C4H6Cl2CuN2O2 in Pc
functional: r2SCAN+rVV10
N 2p electron count per atom (filled states): 3.4
mean energy of the filled nitrogen 2p states measured from the valence band edge: -5.74 eV
H 1s electron count per atom (filled states): 0.5
mean energy of the filled hydrogen 1s states measured from the valence band edge: -6.94 eV
Cl 3p electron count per atom (filled states): 5.6
mean energy of the filled chlorine 3p states measured from the valence band edge: -1.76 eV

Ca2OClF in C2/m
functional: r2SCAN
O 2p electron count per atom (filled states): 5.4
mean energy of the filled oxygen 2p states measured from the valence band edge: -0.39 eV
Cl 3p electron count per atom (filled states): 5.8
mean energy of the filled chlorine 3p states measured from the valence band edge: -2.61 eV
F 2p electron count per atom (filled states): 5.8
mean energy of the filled fluorine 2p states measured from the valence band edge: -4.07 eV

antimony telluride iodide in C2/m
functional: r2SCAN+rVV10
Sb 5s electron count per atom (filled states): 1.9
mean energy of the filled antimony 5s states measured from the valence band edge: -8.54 eV
Sb 5p electron count per atom (filled states): 2.7
Te 5s electron count per atom (filled states): 1.9
mean energy of the filled tellurium 5s states measured from the valence band edge: -10.79 eV
Te 5p electron count per atom (filled states): 4.1

Ba3SnN in Pm-3m
functional: r2SCAN+rVV10
Ba 5p electron count per atom (filled states): 6.0
occupied Ba 5p band center relative to the Fermi level: -13.11 eV
Sn 5s electron count per atom (filled states): 1.7
occupied Sn 5s band center relative to the Fermi level: -6.01 eV
Sn 5p electron count per atom (filled states): 3.9
occupied Sn 5p band center relative to the Fermi level: -0.52 eV

Cu1 In5 S8 in P-42m
functional: r2SCAN
Cu 3d electron count per atom (filled states): 9.7
mean energy of the filled copper 3d states measured from the valence band edge: -1.09 eV
In 5s electron count per atom (filled states): 1.0
mean energy of the filled indium 5s states measured from the valence band edge: -6.95 eV
In 5p electron count per atom (filled states): 1.5
S 3p electron count per atom (filled states): 4.7

(NH4)4P4S8·2H2O in Pbam
functional: r2SCAN+rVV10
N 2p electron count per atom (filled states): 4.2
mean energy of the filled nitrogen 2p states measured from the valence band edge: -8.53 eV
H 1s electron count per atom (filled states): 0.4
mean energy of the filled hydrogen 1s states measured from the valence band edge: -8.53 eV
P 3p electron count per atom (filled states): 2.5
mean energy of the filled phosphorus 3p states measured from the valence band edge: -4.52 eV

Ag1 C1 Ti1 Zr2 in P4/mmm
functional: r2SCAN
Zr 4d electron count per atom (filled states): 3.0
occupied Zr 4d band center relative to the Fermi level: -2.06 eV
Ti 3d electron count per atom (filled states): 2.7
occupied Ti 3d band center relative to the Fermi level: -1.68 eV
Ag 4d electron count per atom (filled states): 9.7
occupied Ag 4d band center relative to the Fermi level: -4.81 eV

C8H20I4N2O2Pb in C2/c
functional: r2SCAN+rVV10
Pb 6p electron count per atom (filled states): 1.6
mean energy of the filled lead 6p states measured from the valence band edge: -3.39 eV
C 2p electron count per atom (filled states): 2.8
mean energy of the filled carbon 2p states measured from the valence band edge: -6.24 eV
O 2p electron count per atom (filled states): 4.2
mean energy of the filled oxygen 2p states measured from the valence band edge: -4.30 eV

Br2 Cd1 F1 In1 in P2_1/m
functional: r2SCAN+rVV10
Cd 4d electron count per atom (filled states): 10
mean energy of the filled cadmium 4d states measured from the valence band edge: -8.04 eV
In 5s electron count per atom (filled states): 1.8
mean energy of the filled indium 5s states measured from the valence band edge: -1.64 eV
In 5p electron count per atom (filled states): 0.6
mean energy of the filled indium 5p states measured from the valence band edge: -2.82 eV

Al4 Co1 Si2 Y2 in I4/mmm
functional: r2SCAN
Y 4d electron count per atom (filled states): 2.3
occupied Y 4d band center relative to the Fermi level: -2.55 eV
Co 3d electron count per atom (filled states): 8.1
occupied Co 3d band center relative to the Fermi level: -1.94 eV
Al 3p electron count per atom (filled states): 2.1
occupied Al 3p band center relative to the Fermi level: -4.03 eV

Cu1 Hf3 Pt2 Zn3 in P-62m
functional: r2SCAN
Zn 3d electron count per atom (filled states): 9.9
occupied Zn 3d band center relative to the Fermi level: -7.30 eV

Bi4 Mn2 Nb4 O23 Sr4 in C2/m
functional: r2SCAN+U
Nb 4d electron count per atom (filled states): 2.5
mean energy of the filled niobium 4d states measured from the valence band edge: -4.76 eV
O 2p electron count per atom (filled states): 5.0
mean energy of the filled oxygen 2p states measured from the valence band edge: -3.18 eV

Cl6 Cs1 Rb2 Tl3 in C2/m
functional: r2SCAN+rVV10
Cs 5p electron count per atom (filled states): 6.0
mean energy of the filled cesium 5p states measured from the valence band edge: -6.80 eV
Rb 4p electron count per atom (filled states): 6.0
mean energy of the filled rubidium 4p states measured from the valence band edge: -9.27 eV
Tl 6s electron count per atom (filled states): 1.9
mean energy of the filled thallium 6s states measured from the valence band edge: -3.07 eV

Cl10 Co1 W2 in Cc
functional: r2SCAN+U+rVV10
Co 3d electron count per atom (filled states): 7.2
mean energy of the filled cobalt 3d states measured from the valence band edge: -3.59 eV
W 5d electron count per atom (filled states): 4.3
Cl 3p electron count per atom (filled states): 5.4
mean energy of the filled chlorine 3p states measured from the valence band edge: -3.21 eV

C10H10Cl6CoN2 in P-1
functional: r2SCAN+rVV10
C 2p electron count per atom (filled states): 2.4
mean energy of the filled carbon 2p states measured from the valence band edge: -6.21 eV
Cl 3p electron count per atom (filled states): 5.4
mean energy of the filled chlorine 3p states measured from the valence band edge: -3.02 eV

Ga8 Ru3 Y3 in Immm
functional: r2SCAN
Y 4d electron count per atom (filled states): 2.0
occupied Y 4d band center relative to the Fermi level: -2.47 eV
Ru 4d electron count per atom (filled states): 7.4
occupied Ru 4d band center relative to the Fermi level: -2.09 eV
Ga 4s electron count per atom (filled states): 1.0
occupied Ga 4s band center relative to the Fermi level: -6.91 eV

As1 Ga1 Pd6 in P4/mmm
functional: r2SCAN
As 4s electron count per atom (filled states): 1.7
occupied As 4s band center relative to the Fermi level: -11.36 eV
As 4p electron count per atom (filled states): 3.2
occupied As 4p band center relative to the Fermi level: -5.05 eV

Ag1 Ca1 Ga1 in C2/m
functional: r2SCAN
Ag 4d electron count per atom (filled states): 9.8
occupied Ag 4d band center relative to the Fermi level: -5.11 eV
Ga 4s electron count per atom (filled states): 1.4
occupied Ga 4s band center relative to the Fermi level: -6.28 eV
Ga 4p electron count per atom (filled states): 2.9
occupied Ga 4p band center relative to the Fermi level: -2.19 eV

K5 O6 Os1 in C2/m
functional: r2SCAN
K 3p electron count per atom (filled states): 5.9
mean energy of the filled potassium 3p states measured from the valence band edge: -13.92 eV
Os 5d electron count per atom (filled states): 4.8
mean energy of the filled osmium 5d states measured from the valence band edge: -6.13 eV
O 2p electron count per atom (filled states): 5.0
mean energy of the filled oxygen 2p states measured from the valence band edge: -3.21 eV

Cs1 O8 Ru1 V2 in C2/m
functional: r2SCAN
Cs 5p electron count per atom (filled states): 6.0
mean energy of the filled cesium 5p states measured from the valence band edge: -5.91 eV
Ru 4d electron count per atom (filled states): 5.4
mean energy of the filled ruthenium 4d states measured from the valence band edge: -4.26 eV
V 3d electron count per atom (filled states): 3.0
mean energy of the filled vanadium 3d states measured from the valence band edge: -3.32 eV

K2 Sb2 Se6 U1 in C2/m
functional: r2SCAN+rVV10
K 3p electron count per atom (filled states): 6.0
mean energy of the filled potassium 3p states measured from the valence band edge: -14.14 eV
U 6d electron count per atom (filled states): 2.4
U 5f electron count per atom (filled states): 2.9
mean energy of the filled uranium 5f states measured from the valence band edge: -0.67 eV
Sb 5s electron count per atom (filled states): 1.9

Fe1 Mo2 Nb3 in Cmmm
functional: r2SCAN
Nb 4d electron count per atom (filled states): 4.2
occupied Nb 4d band center relative to the Fermi level: -2.27 eV
Mo 4d electron count per atom (filled states): 5.3
occupied Mo 4d band center relative to the Fermi level: -2.15 eV
Fe 3d electron count per atom (filled states): 6.7
occupied Fe 3d band center relative to the Fermi level: -2.28 eV

Ir1 La2 Mg1 O6 in R-3
functional: r2SCAN
La 5d electron count per atom (filled states): 1.2
occupied La 5d band center relative to the Fermi level: -4.30 eV
La 4f electron count per atom (filled states): 0.2
occupied La 4f band center relative to the Fermi level: -3.27 eV
Ir 5d electron count per atom (filled states): 6.6
occupied Ir 5d band center relative to the Fermi level: -3.68 eV

Cl6 Li1 Pu1 Rb2 in Fm-3m
functional: r2SCAN+U
Rb 4p electron count per atom (filled states): 6.0
mean energy of the filled rubidium 4p states measured from the valence band edge: -10.48 eV
Pu 6d electron count per atom (filled states): 1.9
Pu 5f electron count per atom (filled states): 5.3
mean energy of the filled plutonium 5f states measured from the valence band edge: -0.53 eV
Cl 3p electron count per atom (filled states): 5.5